Simulation summary

| Compound | System | Method | Remark | Result |
|---|---|---|---|---|
| reaction CN* → C* + N* on Al-terminated θ-CuAl2(001) | - | RPBE//rev-vdW-DF2 | the surface itself rearranges | activation barrier from the adsorbed reactant 1.71 eV |
| SiC* -> C* + Si* on Al-terminated RuAl(100) | - | rev-vdW-DF2 | this method missed its lab check | activation barrier from the adsorbed reactant 0.97 eV |
| loss of one O atom from adsorbed CO2 to the Mo(111) surface, leaving CO* and O* | - | RPBE//rev-vdW-DF2 | - | activation barrier from the adsorbed reactant 0.92 eV; energy of the transition state relative to the gas-phase reactant -0.37 eV |
| the reaction AlH2(N(CH3)2)* → AlH(N(CH3)2)* + H* on Al/Co-terminated CoAl(110) | - | RPBE//rev-vdW-DF2 | - | activation barrier from the adsorbed reactant 0.02 eV; energy of the transition state relative to the gas-phase reactant -2.85 eV |
| the reaction Ti(CH3CH(CH2)CH3)(N(CH3)2)2Cl* → Ti(N(CH3)2)2Cl* + CH3CH(CH2)CH3* on Al-terminated Al3Ti(110) | - | RPBE//rev-vdW-DF2 | - | activation barrier from the adsorbed reactant 0.32 eV |
| the reaction Mo(NH3)(CO)2* → Mo(CO)2* + NH3* on Mo/N-terminated β-Mo2N(001) | - | rev-vdW-DF2 | this method missed its lab check; the surface itself rearranges | activation barrier from the adsorbed reactant 1.32 eV |
| the reaction Zr(cyclo[CCHCHCHCH])* → Zr* + cyclo[CCHCHCHCH]* on Si-terminated ZrSi2(021) (axes c < a < b) | - | r2SCAN+rVV10//rev-vdW-DF2 | the same calculation in rev-vdW-DF2 missed its lab check | activation barrier from the adsorbed reactant 2.50 eV |
| Ru(cyclo[CCHCHCHCHCH])(chd)* dissociation on Ru(0001) (forming Ru(chd)* + cyclo[CCHCHCHCHCH]*) | chd: 1,3-cyclohexadiene | RPBE//rev-vdW-DF2 | - | activation barrier from the adsorbed reactant 0.45 eV |
| reaction Ni(dmap)2* → Ni(dmap)* + dmap* on Si-terminated NiSi2(111) | dmap: 1-dimethylamino-2-propoxide | r2SCAN+rVV10//rev-vdW-DF2 | the same calculation in rev-vdW-DF2 missed its lab check | activation barrier from the adsorbed reactant 0.48 eV; energy of the transition state relative to the gas-phase reactant -1.24 eV |
| reaction CH2CH(a) → CH2C(a) + H(a) on IrSi(011), Si termination, b < a < c axis convention | - | rev-vdW-DF2 | this method missed its lab check | activation barrier from the adsorbed reactant 1.34 eV |
| decomposition of surface-bound SiHOCH3 to surface-bound CH3O and SiH on silicon-terminated NbSi2(10-12) | - | RPBE//rev-vdW-DF2 | the surface itself rearranges | activation barrier from the adsorbed reactant 0.30 eV |
| SiClI2* dissociation into SiI2* and Cl* on the Si-terminated C49-TiSi2(021) surface (a < c < b) | - | rev-vdW-DF2 | this method missed its lab check; the surface itself rearranges; an adsorbate has partly split; the barrier may be far too high, as the path may not begin at the reactant's lowest pose | activation barrier from the adsorbed reactant 0.78 eV |
| elementary step Ta(NH)Br4* → TaNBr4* + H* on the N-terminated (10-11) surface of ε-phase TaN | - | rev-vdW-DF2 | this method missed its lab check | activation barrier from the adsorbed reactant 0.95 eV |
| loss of one H atom from adsorbed CH3CHCHC to the W(110) surface, leaving CH2CHCHC* and H* | - | rev-vdW-DF2 | this method missed its lab check | activation barrier from the adsorbed reactant 0.48 eV |
| the reaction CH3CH(CH3)NC(CH3)(O)NCH(CH3)CH3* → iPr-amd* + O* on Cu(111) | iPr-amd: N,N'-diisopropylacetamidinate | optB88-vdW//rev-vdW-DF2 | the same calculation in rev-vdW-DF2 missed its lab check | activation barrier from the adsorbed reactant 0.02 eV |
| CF3CO* dissociation into CF3* and CO* on Rh(111) | - | r2SCAN+rVV10//rev-vdW-DF2 | the same calculation in rev-vdW-DF2 missed its lab check; the slab's lower magnetic state isn't used | activation barrier from the adsorbed reactant 1.41 eV |